BeF<sub>5</sub>Y in C2/c | r2SCAN shifted to the HSE06 gap | refractive index n<sub>b</sub> at 589 nm 1.37 | refractive index (589 nm, 30° from c) 1.38 | refractive index at 589 nm for light polarized at 58° to a 1.39
LaBi5 in Cmmm | r2SCAN+rVV10 | La 5d PDOS per atom integrated over occupied states 2.2 | La 4f PDOS per atom integrated over occupied states 0.2 | La 4f-band center vs. E<sub>F</sub> (occupied states) -1.17 eV | Bi 6s PDOS per atom integrated over occupied states 1.9 | Bi 6s-band center vs. E<sub>F</sub> (occupied states) -10.91 eV | Bi 6p PDOS per atom integrated over occupied states 3.1
AuSSb<sub>3</sub> in P2<sub>1</sub>/m | r2SCAN+rVV10 | free-carrier plasma energy without interband screening 2.36 eV | minimum unscreened plasma energy over polarizations 1.34 eV | lowest plasmon excitation energy 16.62 eV | −ε<sub>1</sub>/ε<sub>2</sub> at 633 nm 0.29 | absorptance averaged over the solar spectrum in the opaque limit 32 % | visible light transmittance of a 10 nm film 14 %
I<sub>8</sub>K<sub>2</sub>Pb<sub>3</sub> in C2/m | r2SCAN+rVV10 | main component V<sub>zz</sub> of the EFG tensor at K -0.84 ×10²¹ V/m² | η of the EFG at K 0.31 | absolute value of the nuclear quadrupole coupling constant of potassium 1.23 MHz | max. NQR freq. (K) 0.623 MHz
La4P3O4 in Amm2 | r2SCAN | La 5d PDOS per atom integrated over occupied states 1.3 | La 5d-band center vs. E<sub>F</sub> (occupied states) -3.68 eV | La 4f PDOS per atom integrated over occupied states 0.2 | La 4f-band center vs. E<sub>F</sub> (occupied states) -2.84 eV | P 3p PDOS per atom integrated over occupied states 3.6 | P 3p-band center vs. E<sub>F</sub> (occupied states) -2.49 eV
BaZn<sub>2</sub> in C2/m | r2SCAN | absorption cross section per unit volume of a small sphere in water from 400 to 700 nm 19 μm²/μm³ | absorption cross section per unit volume of a small sphere in water from 700 to 1350 nm 6.3 μm²/μm³
GaIn<sub>2</sub>MnO<sub>6</sub> in P1 | r2SCAN+U | single-crystal elastic constant C11 308 GPa | single-crystal elastic constant C12 158 GPa | single-crystal elastic constant C13 106 GPa | single-crystal elastic constant C22 308 GPa | single-crystal elastic constant C23 107 GPa | single-crystal elastic constant C33 229 GPa
Br<sub>5</sub>CaFeK in C2/c | r2SCAN+U+rVV10 shifted to the HSE06 gap | E<sub>onset</sub> (direct absorption, α = 1/μm) 3.93 eV | calculated onset energy in excess of the band gap E<sub>g</sub> 0.29 eV | E<sub>onset</sub> (direct absorption, α = 10/μm) 5.86 eV | direct optical absorption coefficient α at λ = 589 nm 0.00 per μm | ideal PCE at 0.5 μm absorber thickness (direct transitions only) 0.1 %
Ba<sub>2</sub>SrTe<sub>2</sub> in P4/mbm | HSE06 | calculated energy gap including spin-orbit interaction 0.00 eV
Hf3Zr2Bi2 in C2/m | r2SCAN | main component V<sub>zz</sub> of the EFG tensor at Zr 6.31 ×10²¹ V/m² | η of the EFG at Zr 0.49 | absolute value of the nuclear quadrupole coupling constant of zirconium 26.9 MHz | max. NQR freq. (Zr) 7.72 MHz | main component V<sub>zz</sub> of the EFG tensor at Bi 22.1 ×10²¹ V/m² | η of the EFG at Bi 0.52
Ag<sub>3</sub>CuHf<sub>2</sub> in P4mm | r2SCAN | mean Bader basin volume V<sub>Bader</sub> of Hf 15.1 Å^3 | mean Bader basin volume V<sub>Bader</sub> of Cu 16.1 Å^3 | mean Bader basin volume V<sub>Bader</sub> of Ag 19.7 Å^3
MnRuSbTi in F-43m | r2SCAN | G 118 GPa | E-modulus 301 GPa | Poisson's ratio ν 0.27 | theoretical density 9.33 g cm⁻³ | bulk modulus under hydrostatic loading 218 GPa | elastic anisotropy index Aᵁ 0.01